Crystal & Space group & Theory & Result & experiment \\
\hline
CaSn4 & Cmcm & r2SCAN meta-GGA & mass per unit volume 6.22 g cm⁻³; ΔE vs. competing phases 78 meV/atom; E$_{coh}$ 3.28 eV/atom; density of states at the Fermi level 0.48 per eV per atom & - \\
titanium vanadium tungsten carbide TiVW$_2$C$_4$ & P$\bar{3}$m1, no. 164 & r2SCAN meta-GGA & mass per unit volume 10.80 g cm⁻³; ΔE vs. competing phases 86 meV/atom; E$_{coh}$ 7.38 eV/atom; density of states at the Fermi level 0.29 per eV per atom & - \\
LiPd2Al4 & R-3m & r2SCAN meta-GGA & mass per unit volume 5.05 g cm⁻³; ΔE vs. competing phases -2 meV/atom; density of states at the Fermi level 0.29 per eV per atom & - \\
molybdenite (molybdenum disulfide) & P6$_3$/mmc, no. 194 & r2SCAN+D4 & mass per unit volume 4.88 g cm⁻³; ΔE vs. competing phases -255 meV/atom & density 4.999 g/cm³ (molybdenite) \\